First-principles data

r2SCAN with spin–orbit coupling + Boltzmann transport with a constant mean free path run on TiRh₃ [Pm3̄m], r2SCAN-relaxed structure (remark: not checked against measurements) finished: [ρ(B) − ρ(0)]/ρ(0) (orbital, B ⊥ J, mean of three axes, Bλ = 100 T nm) = 0.37 %, [ρ(B) − ρ(0)]/ρ(0) (orbital, B ⊥ J, mean of three axes, Bλ = 1000 T nm) = 18 %, orbital contribution to the longitudinal magnetoresistance at Bλ = 100 T nm, averaged over x, y and z = 0.11 %, orbital contribution to the longitudinal magnetoresistance at Bλ = 1000 T nm, averaged over x, y and z = 3.7 %
LAK + Boltzmann transport with a constant mean free path run on SrPt5 [P6/mmm], r2SCAN structure (remark: not checked against measurements) finished: [ρ(B) − ρ(0)]/ρ(0) (orbital, B ⊥ J, mean of three axes, Bλ = 100 T nm) = 2.5 %, [ρ(B) − ρ(0)]/ρ(0) (orbital, B ⊥ J, mean of three axes, Bλ = 1000 T nm) = 51 %, orbital contribution to the longitudinal magnetoresistance at Bλ = 100 T nm, averaged over x, y and z = 1.0 %, orbital contribution to the longitudinal magnetoresistance at Bλ = 1000 T nm, averaged over x, y and z = 12 %
PBEsol + Boltzmann transport with a constant mean free path run on beta-LiPb, r2SCAN-relaxed structure (remark: not checked against measurements; the lattice has imaginary phonons at 295 K in one or more functionals) finished: [ρ(B) − ρ(0)]/ρ(0) (orbital, B ⊥ J, mean of three axes, Bλ = 100 T nm) = 1.9 %, [ρ(B) − ρ(0)]/ρ(0) (orbital, B ⊥ J, mean of three axes, Bλ = 1000 T nm) = 35 %, orbital contribution to the longitudinal magnetoresistance at Bλ = 100 T nm, averaged over x, y and z = 0.59 %, orbital contribution to the longitudinal magnetoresistance at Bλ = 1000 T nm, averaged over x, y and z = 10 %
r2SCAN + Boltzmann transport with a constant mean free path run on tetragonal BaNi₂As₂, r2SCAN-relaxed structure (remark: not checked against measurements) finished: [ρ(B) − ρ(0)]/ρ(0) (orbital, B ⊥ J, mean of three axes, Bλ = 100 T nm) = 1.1 %, [ρ(B) − ρ(0)]/ρ(0) (orbital, B ⊥ J, mean of three axes, Bλ = 1000 T nm) = 37 %, orbital contribution to the longitudinal magnetoresistance at Bλ = 100 T nm, averaged over x, y and z = 0.25 %, orbital contribution to the longitudinal magnetoresistance at Bλ = 1000 T nm, averaged over x, y and z = 9.2 %
PBEsol + Boltzmann transport with a constant mean free path run on CaPd₃O₄ [Pm3̄n], r2SCAN-relaxed structure (remark: not checked against measurements; it has a gap, or nearly one, in some functional, so may be no metal) finished: [ρ(B) − ρ(0)]/ρ(0) (orbital, B ⊥ J, mean of three axes, Bλ = 100 T nm) = 3.7 %, [ρ(B) − ρ(0)]/ρ(0) (orbital, B ⊥ J, mean of three axes, Bλ = 1000 T nm) = 140 %, orbital contribution to the longitudinal magnetoresistance at Bλ = 100 T nm, averaged over x, y and z = 1.3 %, orbital contribution to the longitudinal magnetoresistance at Bλ = 1000 T nm, averaged over x, y and z = 22 %
LAK + Boltzmann transport with a constant mean free path run on YIr₄B₄ [P4₂/n], r2SCAN-relaxed structure (remark: not checked against measurements) finished: [ρ(B) − ρ(0)]/ρ(0) (orbital, B ⊥ J, mean of three axes, Bλ = 100 T nm) = 2.6 %, [ρ(B) − ρ(0)]/ρ(0) (orbital, B ⊥ J, mean of three axes, Bλ = 1000 T nm) = 59 %, orbital contribution to the longitudinal magnetoresistance at Bλ = 100 T nm, averaged over x, y and z = 1.2 %, orbital contribution to the longitudinal magnetoresistance at Bλ = 1000 T nm, averaged over x, y and z = 32 %
HSE06 + Boltzmann transport with a constant mean free path run on half-Heusler MgCuBi [F4̄3m], r2SCAN-relaxed structure (remark: not checked against measurements) finished: [ρ(B) − ρ(0)]/ρ(0) (orbital, B ⊥ J, mean of three axes, Bλ = 100 T nm) = 1.8 %, [ρ(B) − ρ(0)]/ρ(0) (orbital, B ⊥ J, mean of three axes, Bλ = 1000 T nm) = 67 %, orbital contribution to the longitudinal magnetoresistance at Bλ = 100 T nm, averaged over x, y and z = 1.4 %, orbital contribution to the longitudinal magnetoresistance at Bλ = 1000 T nm, averaged over x, y and z = 23 %
r2SCAN with spin–orbit coupling + Boltzmann transport with a constant mean free path run on kotulskite (PdTe) [P6₃/mmc], r2SCAN-relaxed structure (remark: not checked against measurements) finished: [ρ(B) − ρ(0)]/ρ(0) (orbital, B ⊥ J, mean of three axes, Bλ = 100 T nm) = 2.2 %, [ρ(B) − ρ(0)]/ρ(0) (orbital, B ⊥ J, mean of three axes, Bλ = 1000 T nm) = 46 %, orbital contribution to the longitudinal magnetoresistance at Bλ = 100 T nm, averaged over x, y and z = 1.3 %, orbital contribution to the longitudinal magnetoresistance at Bλ = 1000 T nm, averaged over x, y and z = 22 %
r2SCAN + Boltzmann transport with a constant mean free path run on epsilon-CoSi, r2SCAN-relaxed structure (remark: not checked against measurements) finished: [ρ(B) − ρ(0)]/ρ(0) (orbital, B ⊥ J, mean of three axes, Bλ = 100 T nm) = 1.6 %, [ρ(B) − ρ(0)]/ρ(0) (orbital, B ⊥ J, mean of three axes, Bλ = 1000 T nm) = 68 %, orbital contribution to the longitudinal magnetoresistance at Bλ = 100 T nm, averaged over x, y and z = 0.26 %, orbital contribution to the longitudinal magnetoresistance at Bλ = 1000 T nm, averaged over x, y and z = 5.0 %
r2SCAN with spin–orbit coupling + Boltzmann transport with a constant mean free path run on C40 HfSn₂, r2SCAN-relaxed structure (remark: not checked against measurements) finished: [ρ(B) − ρ(0)]/ρ(0) (orbital, B ⊥ J, mean of three axes, Bλ = 100 T nm) = 1.1 %, [ρ(B) − ρ(0)]/ρ(0) (orbital, B ⊥ J, mean of three axes, Bλ = 1000 T nm) = 43 %, orbital contribution to the longitudinal magnetoresistance at Bλ = 100 T nm, averaged over x, y and z = 0.74 %, orbital contribution to the longitudinal magnetoresistance at Bλ = 1000 T nm, averaged over x, y and z = 20 %
r2SCAN with spin–orbit coupling + Boltzmann transport with a constant mean free path run on tetragonal Mo₂B [I4/mcm], r2SCAN-relaxed structure (remark: not checked against measurements; the lattice has imaginary phonons at 295 K in one or more functionals) finished: [ρ(B) − ρ(0)]/ρ(0) (orbital, B ⊥ J, mean of three axes, Bλ = 100 T nm) = 1.6 %, [ρ(B) − ρ(0)]/ρ(0) (orbital, B ⊥ J, mean of three axes, Bλ = 1000 T nm) = 43 %, orbital contribution to the longitudinal magnetoresistance at Bλ = 100 T nm, averaged over x, y and z = 0.67 %, orbital contribution to the longitudinal magnetoresistance at Bλ = 1000 T nm, averaged over x, y and z = 14 %
LAK + Boltzmann transport with a constant mean free path run on Na₃Hg₂ [P4₂/mnm], r2SCAN-relaxed structure (remark: not checked against measurements) finished: [ρ(B) − ρ(0)]/ρ(0) (orbital, B ⊥ J, mean of three axes, Bλ = 100 T nm) = 5.5 %, [ρ(B) − ρ(0)]/ρ(0) (orbital, B ⊥ J, mean of three axes, Bλ = 1000 T nm) = 95 %, orbital contribution to the longitudinal magnetoresistance at Bλ = 100 T nm, averaged over x, y and z = 3.0 %, orbital contribution to the longitudinal magnetoresistance at Bλ = 1000 T nm, averaged over x, y and z = 35 %